* HfRuV2S8 [P2/m]: r2SCAN density of electronic states g(E) within roughly 0.4 eV on either side of the Fermi level 0.575 states/eV per atom
* Hf4Ti3N7 [C2/m], +1% uniaxial strain along [010]: r2SCAN density of electronic states g(E) within roughly 0.4 eV on either side of the Fermi level 0.374 states/eV per atom, strain energy 1.451 meV/atom, uniaxial normal stress (compression negative) 4.200 GPa
* HfVN2 [P3m1, No. 156]: PBE density of electronic states g(E) within roughly 0.4 eV on either side of the Fermi level 0.572 states/eV per atom
* Ta3SbSe10 [P4mm]: r2SCAN+rVV10 density of electronic states g(E) within roughly 0.4 eV on either side of the Fermi level 0.315 states/eV per atom
* Sn4S3Se2Te3 [Pm, No. 6], -3.6% [010] uniaxial strain, lateral dimensions fixed: PBE+D3(BJ) density of electronic states g(E) within roughly 0.4 eV on either side of the Fermi level 0.319 states/eV per atom, strain energy 9.074 meV/atom, uniaxial normal stress (compression negative) -2.788 GPa
* V4Co3Ni5Sn4 [P-43m, No. 215]: PBE (remark: doubtful: the average over energy may be far from the value at the Fermi level itself, and can even change the other way) density of electronic states g(E) within roughly 0.4 eV on either side of the Fermi level 1.413 states/eV per atom
* PbSiGe2 [P-4m2, No. 115], P222 site ordering: optB88-vdW density of electronic states g(E) within roughly 0.4 eV on either side of the Fermi level 0.131 states/eV per atom
* Sr3LaSi8 [R32]: r2SCAN density of electronic states g(E) within roughly 0.4 eV on either side of the Fermi level 0.329 states/eV per atom
* Ti2NbVS8 [Pmmm, No. 47]: LDA density of electronic states g(E) within roughly 0.4 eV on either side of the Fermi level 0.520 states/eV per atom, maximum atom-resolved spin moment 0.000 Bohr magnetons
* HfZr2TaO8 [P-4m2]: LDA (remark: doubtful) density of electronic states g(E) within roughly 0.4 eV on either side of the Fermi level 0.297 states/eV per atom
* Cu5ZnO6 [P-3m1, No. 164]: PBEsol density of electronic states g(E) within roughly 0.4 eV on either side of the Fermi level 0.689 states/eV per atom
* WS3 [P6/mmm, No. 191]: r2SCAN density of electronic states g(E) within roughly 0.4 eV on either side of the Fermi level 0.477 states/eV per atom
* V13Ni3 [P4/mmm, No. 123]: SCAN density of electronic states g(E) within roughly 0.4 eV on either side of the Fermi level 1.150 states/eV per atom
* PbSi3Ge4 [P3m1, No. 156], biaxial ε_∥ = -1.5%, (0001) plane: PBEsol density of electronic states g(E) within roughly 0.4 eV on either side of the Fermi level 0.179 states/eV per atom, strain energy 4.728 meV/atom, average in-plane stress (σ_xx + σ_yy)/2 (tensile > 0) -2.130 GPa
* Ti2TaNbAl12 [Pmmm, No. 47], under uniaxial strain of -1% in the [100] direction: PBEsol density of electronic states g(E) within roughly 0.4 eV on either side of the Fermi level 0.302 states/eV per atom, strain energy 0.955 meV/atom, uniaxial normal stress (compression negative) -1.843 GPa
* W3MoSe3Te5 [Pm, No. 6], under uniaxial strain of +1.6% in the [010] direction: PBE+D3(BJ) density of electronic states g(E) within roughly 0.4 eV on either side of the Fermi level 0.294 states/eV per atom, strain energy 1.984 meV/atom, uniaxial normal stress (compression negative) 1.795 GPa